Calculated properties

crystal  symmetry  system  theory  remark  result
SF6 adsorbed on bare Al(111)  -  coverage 0.91 per nm², intact  r2SCAN+rVV10  at best metastable, as a reacted form is lower in r2SCAN+rVV10  surface deformation energy 0.00 eV; E(adsorbate in adsorbed geometry) − E(relaxed free adsorbate) 0.00 eV; interaction energy between the deformed adsorbate and the deformed surface -0.20 eV; nonlocal correlation contribution to the adsorption energy (dispersion) -0.15 eV
gas-phase dissociative ionization e⁻ + CoCp(CO)(py) → Co(CO)(py)⁺ + Cp + 2 e⁻  -  py: pyridine  r2SCAN-D4//ωB97X-D3(BJ)  not checked against measurements; the double hybrid and the other functionals disagree; a ground state's spin is unsure  0 K thermochemical limit for the reaction 8.57 eV
α-Al2O3  -  C–F defect pair (C(O)–F(O)), charge -3, C1 symmetry, local vibrational mode: the 2nd highest of 2  PBEsol at r2SCAN's lattice  its lab check passed, but had no case like this; may lie within the host's longitudinal optical band  harmonic frequency calculated in the 80-atom host supercell with one k-point 889 cm^-1
the reaction H2* → 2 H* on Mo(110) precovered with 1.8 CH2CHCHCH2 per nm²  -  1.12 nm² cell  harmonic transition-state theory on RPBE//rev-vdW-DF2  the layer has a lower arrangement that the search missed  log10 k_fwd (s⁻¹) at 200 °C 12.3; log10 k_fwd (s⁻¹) at 300 °C 12.5; log10 k_fwd (s⁻¹) at 400 °C 12.6; log10 of the reverse rate coefficient in s⁻¹ per surface site at 300 °C, for unit coverages of the reacting species 4.1; log10 of the unblocked reaction probability per gas-surface encounter at 300 °C (no blocking by the layer) -0.5
the aqueous cleavage of the B-O bond of B(OH)2-OSi(OH)3 (a cluster model of borosilicate glass) by water  -  6 further explicit waters, in pure water, associative path  ωB97M-V/SMD//B3LYP-D4  this method missed its lab check  Gibbs free energy of the reactant complex relative to the separated reactants at 25 °C 6.1 kJ mol⁻¹; G(TS1) − G(separated reactants) for B–O formation at 25 °C 35.1 kJ mol⁻¹; ΔG of the first intermediate (adduct) vs. separated reactants at 25 °C 27.2 kJ mol⁻¹; second-intermediate free energy referenced to the free reactants (adduct, 25 °C) 32.5 kJ mol⁻¹; free energy of the H-transfer transition state TS3 relative to the isolated reactants at 25 °C 41.6 kJ mol⁻¹; ΔG(INT3, adduct) vs. separated reactants at 25 °C 39.7 kJ mol⁻¹
clean GaN (10-10) facet  -  reaction NH3(g) → NH2* + H* (dissociative adsorption; NH2 goes to the In atom and H to the N atom) at two bonded surface atoms (bare In and bare N), 1.32 nm² supercell  rev-vdW-DF2//r2SCAN+rVV10  not checked against measurements  adsorption energy before reaction, E(adsorbed) − E(separated) -1.53 eV; E(product) − E(separated reactants) -1.83 eV
an extra Bi atom in amorphous Cu50Ta50  -  relaxed from the largest voids, mean over sites  DFT (r2SCAN)  a learned potential made the glass  QTAIM charge of Bi at the saddle point of the hop with the smallest migration barrier -0.29 e; volume enclosed by the zero-flux surfaces around Bi at the lowest-barrier hop's saddle point 21.8 Å3; on-site magnetic moment of bismuth at the saddle point of the lowest-activation-energy hop 0 μ_B; distance from Bi to its nearest atom at the easiest hop's saddle 2.49 angstrom
non-crystalline Ga-Zn oxide of metal composition Ga:Zn = 1:5  -  Zn atom (neighbours O at 1.93, 1.96, 1.99 and 2.00 Å; nearest metal Zn at 2.93 Å), quenched structure 4, no defects  r2SCAN ΔSCF  not checked against measurements; a learned potential made the glass  Zn 2p core-level shift (CLS) from the mean Zn binding energy in the pristine film -0.04 eV
SiTa2  #140  freestanding 1.03-nm-thick (100)-oriented thin film, 10-layer slab, Si-terminated on both sides  PBEsol + non-self-consistent spin-orbit coupling on rescaled r2SCAN geometries  -  g(E_F), electronic density of states per atom at the Fermi level 0.439 states/(eV atom)
hydroxylated anatase TiO2(001), with 4.7 terminal OH per nm²  -  Al atom (in AlCl2; bonded to 2 Cl, and to 2 O of the surface) of the adsorbed product of the step O-H* + AlCl3 → O-AlCl2* + HCl, coverage 0.78 per nm²  r2SCAN ΔSCF on r2SCAN+rVV10 geometries  not checked against measurements; the real surface's full reconstruction is left out; the product may have lower forms  Al 2p3/2 core-level shift with respect to Al bound to 3 Cl atoms in gaseous AlCl3 -2.73 eV; Al 2p3/2 BE shift, initial-state part (reference: Al bonded to 3 Cl in gas-phase AlCl3) -1.45 eV; final-state relaxation contribution to the Al 2p3/2 chemical shift from aluminum bonded to 3 chlorine atoms in the free AlCl3 molecule -1.28 eV
organosilicate glass (SiCOH) with one methyl group to each Si (modelled as Si22C22O33H66)  -  reaction Si-O + CH3OH → Si-OCH3 + H-O of one molecule with one Si-O bond, at one 1.63 Å bond picked for a low transition state, with the attacked Si bonded to 3 O and 1 C, and the leaving O to 2 Si at an angle of 132° to the bond  r2SCAN+rVV10  this method missed its lab check on reaction energies; the glass is a bond-switching model  energy of the product minus that of the free molecule plus the empty glass 0.03 eV
ordered Hf0.5Zr0.5O2  #7  substitutional Rh impurity at the Hf site (Rh(Hf)), spin magnetic moments of 2 and 1 μB in charge states +1 and 0, respectively  HISS  -  mass-weighted displacement ΔQ between charge states +1 and 0 3.06 amu^½ Å; ΔR_max between charge states +1 and 0 0.26 angstrom
non-crystalline Ga-Zn oxide of metal composition Ga:Zn = 2:1  -  O atom (bonded to 1 Ga and 3 Zn; 3.90 Å from the defect) at interstitial H (charge -1; as a hydroxyl; nearest metals Ga at 2.2 Å, Ga at 2.2 Å, Zn at 2.4 Å, Ga at 2.9 Å and Ga at 3.1 Å)  LAK on r2SCAN geometries  such values missed their lab check; a learned potential made the glass; metals trap two of the electrons  oxygen-17 quadrupolar coupling C_Q -1.52 MHz
uncovered (110) face of tungsten  -  surface W atom (bonded to 10 W, and to N of the adsorbate; level with the adsorbate-free surface's top heavy atom; one of 3 alike) beside the adsorbed product of the step NMe2* → NMe* + CH3* (earlier: NMe2 is adsorbed alone), θ = 0.88 nm⁻²  PBEsol ΔSCF on r2SCAN+rVV10 geometries  its lab check passed, but had no case like this; the product may have lower forms  E_B(W 4f7/2) (E_F = 0, calibrated to one experimental line) 31.34 eV; W 4f7/2 binding energy shift relative to the substrate peak -0.06 eV
reaction Ir(EtCp)(chd)(g) + 7 NH3(g) → Ir(s) + C6H6(g) + 7 HCN(g) + 25/2 H2(g)  -  chd: 1,3-cyclohexadiene  ωB97M-V with measured sublimation enthalpies  this method missed its lab check  ΔH(298 K) of reaction 12.69 eV
OsSi  Pm-3m  free-standing 1.78 nm thick (111) film, 21 atomic layers, both faces Si-terminated, 300 K, current along [1-21]  DFT (r2SCAN)  not checked against measurements  ballistic conductance per unit width at E − E_F = -0.2 eV 12.1 G₀/nm; ballistic conductance per unit width at E − E_F = -0.1 eV 11.9 G₀/nm; ballistic conductance per unit width at E − E_F = +0.1 eV 9.51 G₀/nm; ballistic conductance per unit width at E − E_F = +0.2 eV 8.32 G₀/nm
oxygen vacancy (V_O) in amorphous indium zinc oxide with In:Zn = 2:1  -  structure 3, 168 atoms per cell  HISS  a learned potential made the glass; not checked against measurements; corrected for the glass's own relaxation  E_CBM − ε(+2/0), each charge state in its own ground-state site -0.32 eV
monoclinic O2Zr  #14  substitutional As impurity at the O site (As(O)), O site type: 4 × Zr at mean 2.21 Å, spin polarization 0 μB at q = +5 and 1 μB at q = +4, metastable minimum used for q = +5  HISS  it has rearranged away from the named sites; one charge is never the lowest (negative U); an unsure charge correction; this method missed its lab check  transition level ε(5+/4+) measured from the VBM 2.29 eV; transition level ε(5+/4+) measured down from the CBM 3.85 eV
thermal ALD of HfSi on Si-terminated HfSi(210) (axes b < c < a) from Hf(CH3)2Cp2, then SiH4  -  doses: 10 Pa for 2 s then 100 Pa for 10 s, with 5 s purges  a mean-field microkinetic model on r2SCAN+rVV10//rev-vdW-DF2 (worse than guessing on published processes)  this model missed its lab check; the model has no sink for the precursor's carbon, so any that stays limits growth; no growth of HfSi, with solid SiC favoured; that may be false, as this functional puts deposition too far uphill  net growth per cycle of hafnium at a deposition temperature of 100 °C 0.00 atoms/nm²; net growth per cycle of silicon at a deposition temperature of 100 °C 0.00 atoms/nm²; net growth per cycle of hafnium at a deposition temperature of 200 °C 0.00 atoms/nm²; net growth per cycle of silicon at a deposition temperature of 200 °C 0.00 atoms/nm²; net growth per cycle of hafnium at a deposition temperature of 300 °C 0.00 atoms/nm²; net growth per cycle of silicon at a deposition temperature of 300 °C 0.00 atoms/nm²
β-Si3N4(0001) surface terminated with 6.0 NH2 and 6.0 NH per nm²  -  band of the antisymmetric N-H stretch of NH2 bonded to Hf (one mode per cell) at the reacting site before the step N-Hf(NH2)(NEtMe)2* + NH3 → N-Hf(NH2)2(NEtMe)* + HNEtMe (earlier: Hf(NEtMe)4 binds at N-H and loses NEtMe as HNEtMe, then NH3 replaces the grafted group's NEtMe with NH2, releasing HNEtMe), 1.5 nm² surface cell  DFT (PBEsol)  such values missed their lab check in r2SCAN+rVV10  harmonic normal-mode frequency 3485 cm^-1
Sb-site-doped AlSb (F-43m) with 2.7×10²⁰ Si atoms per cm³ (1.56% of that sublattice)  -  periodic impurity array (q = 0), undoped r2SCAN+rVV10 latt. params., w/o SOC  LAK on r2SCAN geometries  not checked against measurements  L-valley energy relative to the conduction band minimum in the undoped host 0.216 eV; dopant-induced change in the L-valley offset from the conduction band edge -0.002 eV; Γ-valley energy relative to the conduction band minimum in the undoped host 0.706 eV; Δ(E_Γ − E_c) of the Γ conduction valley on doping -0.004 eV
gas-phase dissociative electron attachment e⁻ + CoCp(CO)(NCMe) → CoCp(CO)⁻ + MeCN  -  NCMe: acetonitrile  ωB97M-V//ωB97X-D3(BJ)  not checked against measurements; the double hybrid and the other functionals disagree; a ground state's spin is unsure; spin-contaminated  0 K thermochemical limit for the reaction -0.47 eV
one boron atom introduced into the amorphous Ti37Al27C36 structure  -  in one cell, at the highest saddle of the easiest endless path, with nearby atoms Al 2.06, Al 2.10, Ti 2.20, Al 2.31 Å away, without zero-point energy  DFT (r2SCAN)  not checked against measurements; for H in metallic glasses such barriers are mostly above the measured ones; a learned potential made the glass  Q_perm per atom, from α-rhombohedral B 1.56 eV
amorphous In-Ga-Zn oxide (In:Ga:Zn = 2:3:1)  -  Ga atom (bonded to 4 O at 1.82 to 1.89 Å), defect-free, quenched sample 6  LAK on r2SCAN geometries  such values missed their lab check; a learned potential made the glass  C_Q(⁷¹Ga) 8.7 MHz
F(ads) on tetragonal WSi2(112) with Si termination and 12.9 O(ads) per nm² already present  -  supercell area of 1.24 nm²  optB88-vdW//rev-vdW-DF2  the same calculation in rev-vdW-DF2 missed its lab check on clean surfaces; the surface itself rearranges; may include a further rebuilding of the surface  E_ads (negative if bound) -5.82 eV; ΔΔE_ads vs. clean surface (positive = weaker binding) -0.18 eV
WO3 in the amorphous state  -  reaction W-O + HF → W-F + H-O of one molecule with one W-O bond, one bond chosen as representative, 1.93 Å long, coordination 6 O at the attacked W and 2 W at the leaving O, angle at that O 109°  PBE0-D3(BJ) on r2SCAN+rVV10 geometries  not checked against measurements; a learned potential made the glass; its cells are open ones, with large voids; the search is unsure in glasses with a metal  reactant complex energy with respect to the isolated molecule and the empty glass -0.40 eV
near-interface C_O plus H in an a-SiO2/a-InGaZnO4 stack  -  d_int = 1.2 Å (in a-SiO2, from interface #1)  hybrid DFT (HSE06)  one site in one model; its depth differs with its charge  integrated spin density in charge state +1 0.00 μ_B
Co  #225  indium impurity atom on the (111) facet, substitutional In in the topmost Co layer at the base of a close-packed step (type B, triangular microfacet), In–In spacing 7.3 Å along the step, unreconstructed vicinal (332) with 11.3 Å terraces  r2SCAN+rVV10 on rescaled PBEsol geometries  -  atomic magnetic moment of indium 0.1 μ_B
non-crystalline In-Zn oxide of metal composition In:Zn = 5:1  -  O atom (bonded to 4 In; 3.87 Å from the defect) at interstitial H (charge -1; as H on metal; nearest metals Zn at 1.7 Å, In at 1.9 Å, In at 2.3 Å, In at 3.1 Å and In at 3.4 Å)  HSE06 on r2SCAN geometries  such values missed their lab check; a learned potential made the glass; usually not the lowest form at this charge  oxygen-17 quadrupolar coupling C_Q 2.29 MHz
CH3CH2O(ads) → CH3CHO(ads) + H(ads) on the Ni(111) surface  -  -  r2SCAN+rVV10//rev-vdW-DF2  the same calculation in rev-vdW-DF2 missed its lab check  activation barrier relative to the adsorbed reactant 0.98 eV
the gas-phase dissociation Mo(CO)5(PH3)⁻ (in loosely held pieces) → Mo(CO)5⁻ + PH3  -  -  ωB97M-V//ωB97X-D3(BJ)  not checked against measurements  energy change on dissociation at 0 K 0.11 eV
F-terminated m-HfO2(-111) (18.3 F nm⁻²)  -  C atom (in CH3Al; bonded to 3 H and Al) of reacted AlHMe2 (split into CH3Al (on F) and CH4 (with no bond to the surface)), θ = 0.76 nm⁻²  PBEsol ΔSCF on r2SCAN+rVV10 geometries  its lab check passed, but had no case like this; the surface is metastable, as it has a lower form; other products may be lower  C 1s core-level binding energy (CLBE, from the surface's pre-adsorption vacuum level, aligned to one measured peak) 290.80 eV